Computed values

Y-substituted polar orthorhombic Hf0.5Zr0.5O2 with Y on 6.25% of cation sites and 1.56% of the O sites vacant to compensate it, (001) film, -1% biaxial strain, Hf15Zr15Y2O63 SQS cell, homogeneous polarization switching via Pbcm with O crossing the cation planes
functional: PBEsol
remark: the same calculation in r2SCAN+rVV10 missed its lab check; real films switch at far lower fields
Ec (intrinsic, max. path slope, forward): 17.9 MV/cm
ideal coercive field from the steepest point of the switching energy profile, backward: 17.5 MV/cm